Simulation summary

According to DFT (PBEsol), the (010) surface of Pd4BiAs3 (Imm2) (18.0 Å film) has a work function of 4.96 eV.
At the r2SCAN meta-GGA level, a neutral La antisite on the Ga site in tetragonal SnGa$_{2}$La$_{2}$ (#127) (30-site supercell) shows a largest shift of a host atom of 0.346 Å.